Ru(CH3)Cp(CO)2 adsorbed on Ru(0001) precovered with 7.5 CO per nm², 1.59 nm² cell
functional: RPBE//rev-vdW-DF2
remark: the same calculation in rev-vdW-DF2 missed its lab check on clean surfaces; it may split as it lands
ΔE_ads relative to the clean surface (positive = weaker adsorption): 1.82 eV

RhSi in No. 62, Cd diffusing interstitially, axes b < a < c
functional: optB86b-vdW on r2SCAN geometries
remark: not checked against measurements
migration energy along [010]: 1.54 eV
migration energy in the (100) plane: 1.72 eV
activation energy for migration in three dimensions: 1.94 eV
solution energy at the highest saddle point, relative to bulk Cd: 5.47 eV

thermal ALD of ZrSi2 on Si-terminated ZrSi2(021) (axes c < a < b) from ZrI4, then SiH3Cl, doses: 10 Pa for 2 s then 100 Pa for 10 s, with 5 s purges
functional: a mean-field microkinetic model on optB88-vdW//rev-vdW-DF2 (worse than guessing on published processes)
remark: this model missed its lab check; some by-products' volatility is assumed; no growth of ZrSi2; that may be false, as this functional puts deposition too far uphill; not yet steady
net Si gain per ALD cycle at a substrate temperature of 300 °C: 0.063 atoms/nm²
net Zr gain per ALD cycle at a substrate temperature of 300 °C: 0.031 atoms/nm²

In(CH3)2(NH2)···NH3 precursor complex on the gas-phase protolysis pathway to In(CH3)(NH2)2 + CH4, singlet
functional: r2SCAN-D4//ωB97X-D3(BJ)
remark: not checked against measurements
relative enthalpy ΔH at 298 K (isolated reactants taken as zero): -62.6 kJ mol⁻¹

amorphous In2O3, O atom (bonded to 3 In at 2.13 to 2.26 Å), defect-free, quenched sample 5
functional: r2SCAN with semicore states
remark: such values missed their lab check; a learned potential made the glass; the sign means little, as η is near 1
C_Q (e²qQ/h) of ¹⁷O: 2.97 MHz

4H-SiC in No. 186, pair made of a Be-on-Si substitution and a vanadium-on-Si substitution, 4H polytype, charge 0, spin 1/2, on the hexagonal site of Si and the quasi-cubic site of Si, about C1 symmetry, nucleus: Si with 4 C at 1.86 to 1.90 Å, 1.86 Å from the atom with the most spin, the highest in isotropic coupling's size of 3 such
functional: HSE06
net unpaired spin inside the atomic Voronoi polyhedron: 0.007 electrons
spin-up minus spin-down s occupation in the atom's PAW sphere: -0.003 electrons
l = 1 component of the spin population in the atom's PAW sphere: -0.004 electrons
d-orbital spin population in the atom's PAW sphere: 0.010 electrons

Re in No. 194, in shear on (0001) along [1-100], other stresses relaxed
functional: r2SCAN
remark: in r2SCAN the structure is unstable, or nearly so, even before it's strained
shear force per unit deformed area at 1.4% shear strain: 2.31 GPa
shear force per unit deformed area at 3.5% shear strain: 5.72 GPa
shear force per unit deformed area at 5.2% shear strain: 7.98 GPa
shear force per unit deformed area at 6.1% shear strain: 8.95 GPa
shear force per unit deformed area at 7% shear strain: 9.77 GPa
shear force per unit deformed area at 7.9% shear strain: 10.3 GPa

NO(ad) on a Mo(110) slab preloaded with 2.3 C5H4Et groups per nm², 1.75 nm² cell
functional: optB88-vdW//rev-vdW-DF2
remark: the same calculation in rev-vdW-DF2 missed its lab check on clean surfaces
surface binding energy of the adsorbate, E_b (negative if bound): -3.74 eV

amorphous InGaZnO4 of low density (4.75 g/cm³), O atom (neighbours Ga at 1.86 Å (which has 4 O), Zn at 2.04 Å (4 O), Zn at 2.12 Å (4 O), In at 2.34 Å (6 O)), defect-free, quenched sample 8, 1 eV broadening, energy scale calibrated to ZnO's measured peak
functional: r2SCAN with a full core hole
remark: such values missed their lab check; a learned potential made the glass
onset energy of the oxygen K-edge NEXAFS spectrum at the 0.25 Mb level: 531.62 eV
E_centroid (O K-edge XAS, 528–548 eV): 538.56 eV
position of the 1st of 3 absorption peaks at the O K edge: 533.3 eV
absorption peak position E_peak at the O K edge (peak 2 of 3): 536.9 eV
O K-edge XANES peak position (peak 3 of 3): 542.9 eV

reactant complex of the gas-phase silylation Ru(Me-amd)2(CO)2 + SiH2Cl2 → Ru(Me-amd)(SiHCl2)(CO)2 + HMe-amd, singlet; HMe-amd: N,N'-dimethylacetamidine, Me-amd: N,N'-dimethylacetamidinate
functional: ωB97X-D3(BJ)
separation of the hydrogen and nitrogen atoms between which the reaction forms a bond: 2.49 Å
MBO(H–N) for the bond formed during the reaction: 0.00

monoclinic HfO2(-111) fluorinated to 18.3 F atoms/nm², N atom (bonded to 2 C and Zr, and to Hf of the surface) of intact adsorbed ZrCp(NMe2)3, coverage 0.76 per nm²
functional: r2SCAN+rVV10
remark: the surface is metastable, as it has a lower form; partly dissociated, with a bond stretched by over 18%; a bond of the surface opens
shortest N–C bond length: 1.48 Å
longest N–C bond length: 1.49 Å
N-Zr bond distance: 2.46 Å
N–Hf(surf) bond length: 2.15 Å
height z (z = 0 at the top heavy atom of the adsorbate-free surface): 1.5 Å

bare (1-102) surface of α-Al2O3, Si atom (bonded to 3 C and Cl) of intact adsorbed SiMe3Cl, coverage 0.82 per nm²
functional: HSE06 ΔSCF on r2SCAN+rVV10 geometries
remark: not checked against measurements; at best metastable, as a reacted form is lower
Si 2p3/2 binding energy shift relative to Si bonded to 3 C and one Cl in gas-phase SiMe3Cl: 0.03 eV